Calculated properties

The reaction C7H18NO2Si* → C3H8N* + C4H10O2Si* at a full inhibitor layer of (3-aminopropyl)triethoxysilane (bound by APTES → SiC7H18NO2* + C2H5O*; 1.3 per nm²) on W (110), bare (1.48 nm² periodic slab model) was studied in r2SCAN+rVV10, where its atoms-in-molecules (AIM) charge of the reacting N atom at the transition state equals -1.14 e, its atoms-in-molecules (AIM) charge of the reacting C atom at the transition state equals -0.43 e and its atoms-in-molecules (AIM) charge of the reacting Si atom at the transition state equals 1.51 e.